MoPd2Co3Si3 in Amm2
functional: optB88-vdW
remark: doubtful: it includes the strain energy of another functional's geometry
formation enthalpy: -0.38 eV atom⁻¹

CuBiO2 in R-3m
functional: MACE-MPA-0 (machine-learned potential)
formation enthalpy: -0.68 eV atom⁻¹